DFT results

Ru2ReSb (I4/mmm, no. 139) by DFT (LDA) => electronic DOS in a window of about ±0.2 eV centered on the Fermi energy 1.103 states/eV per atom, average band velocity magnitude at EF 2.928 10⁵ m/s
2H-NbSe2 (P63/mmc) by GFN1-xTB (tight binding) (remark: doubtful: a label or description may not fit the structure that was computed) => electronic DOS in a window of about ±0.2 eV centered on the Fermi energy 1.511 states/eV per atom, relative energy (octahedral 1T polymorph taken as zero) 20.40 meV atom⁻¹
Ag4Pd4Mg (I4/mmm, no. 139), +1.5% biaxial strain in the (110) plane by mTASK => electronic DOS in a window of about ±0.2 eV centered on the Fermi energy 0.283 states/eV per atom
Ce2GeCl2 (P-3m1, no. 164), at 2 GPa by PBEsol+SOC => electronic DOS in a window of about ±0.2 eV centered on the Fermi energy 2.980 states/eV per atom, maximum site-projected spin moment 0.752 Bohr magnetons, magnitude of the largest atomic orbital magnetic moment 0.691 Bohr magnetons
CuRu2Ti3 (P-3m1, no. 164), on the lattice of Ti3Co2Cu by WC => electronic DOS in a window of about ±0.2 eV centered on the Fermi energy 0.590 states/eV per atom
Al4Ir2Mn (R-3m, no. 166) by DFT-r2SCAN => electronic DOS in a window of about ±0.2 eV centered on the Fermi energy 0.262 states/eV per atom, spin polarization near the Fermi level -28.21 %, G_VRH 85.33 GPa, aggregate Young's modulus Y (VRH) 218.9 GPa, C11 307.8 GPa, C12 130.7 GPa
TaZrHfS6 (P3m1, no. 156) by DFT-PBEsol => electronic DOS in a window of about ±0.2 eV centered on the Fermi energy 0.280 states/eV per atom
RuTi2Ge2 (P4/mbm, no. 127) by HSE12 => electronic DOS in a window of about ±0.2 eV centered on the Fermi energy 0.279 states/eV per atom
Zn2PdY3 (P4/mmm, no. 123), +2.4% uniaxial strain along [001] by DFT-HSE06 => electronic DOS in a window of about ±0.2 eV centered on the Fermi energy 0.501 states/eV per atom
AlB2 (P6/mmm, no. 191), +2% uniaxial strain along [1-100], other dimensions held by MS1 => electronic DOS in a window of about ±0.2 eV centered on the Fermi energy 0.129 states/eV per atom, strain energy per atom 5.580 meV atom⁻¹, longitudinal stress in uniaxial tension (+) or compression (−) 10.36 GPa
Os2B3 (P6_3/mmc, no. 194) by MS-B86bl => electronic DOS in a window of about ±0.2 eV centered on the Fermi energy 0.183 states/eV per atom
cubic perovskite CuLaO3, at 8 GPa by vdW-DF3-opt2 => electronic DOS in a window of about ±0.2 eV centered on the Fermi energy 0.216 states/eV per atom
CoRh4Zr5 (P4/mmm, no. 123) by vdW-DF => electronic DOS in a window of about ±0.2 eV centered on the Fermi energy 1.054 states/eV per atom
VBiO3 (R3c, no. 161), on the lattice of BiNiO3 by DFT-r2SCAN => electronic DOS in a window of about ±0.2 eV centered on the Fermi energy 0.580 states/eV per atom, spin polarization near the Fermi level 100 %, maximum site-projected spin moment 1.833 Bohr magnetons
CaNi2AlGa (I-4m2) by BEEF-vdW => electronic DOS in a window of about ±0.2 eV centered on the Fermi energy 0.597 states/eV per atom
Rh3Ti (Pm-3m, no. 221) by DFT-PBEsol => electronic DOS in a window of about ±0.2 eV centered on the Fermi energy 0.920 states/eV per atom, average band velocity magnitude at EF 4.056 10⁵ m/s
ordered Ta0.75Nb0.25N (Imm2, no. 44) by rSCAN => electronic DOS in a window of about ±0.2 eV centered on the Fermi energy 0.033 states/eV per atom
B2 GaCo, +3.6% uniaxial strain along [001], other dimensions held by DFT-PBEsol => electronic DOS in a window of about ±0.2 eV centered on the Fermi energy 0.619 states/eV per atom, average band velocity magnitude at EF 2.846 10⁵ m/s, strain energy per atom 8.979 meV atom⁻¹, longitudinal stress in uniaxial tension (+) or compression (−) 7.138 GPa
Sn4Si2TeSe (P-6m2, no. 187) by DFT-r2SCAN => electronic DOS in a window of about ±0.2 eV centered on the Fermi energy 0.359 states/eV per atom
Co4MoHf5 (P4/mmm, no. 123) by DFT-PBEsol => electronic DOS in a window of about ±0.2 eV centered on the Fermi energy 0.916 states/eV per atom, spin polarization near the Fermi level 1.29 %, maximum site-projected spin moment 0.643 Bohr magnetons
Fe5Pt4Ni (Pmmm), +2.4% biaxial strain in the (001) plane by DFT-HSE06 => electronic DOS in a window of about ±0.2 eV centered on the Fermi energy 0.368 states/eV per atom, spin polarization near the Fermi level -47.39 %, maximum site-projected spin moment 3.537 Bohr magnetons
NiCo2Ti (I-4m2, no. 119) by DFT-r2SCAN (remark: doubtful) => electronic DOS in a window of about ±0.2 eV centered on the Fermi energy 0.663 states/eV per atom, average band velocity magnitude at EF 3.288 10⁵ m/s, spin polarization near the Fermi level -47.99 %, maximum site-projected spin moment 1.657 Bohr magnetons
Al5Cu2NiPt2 (Cm, no. 8) by vdW-DF2 => electronic DOS in a window of about ±0.2 eV centered on the Fermi energy 0.279 states/eV per atom
Al2ZnMgIr4 (I4/mmm, no. 139) by DFT (LDA) => electronic DOS in a window of about ±0.2 eV centered on the Fermi energy 0.316 states/eV per atom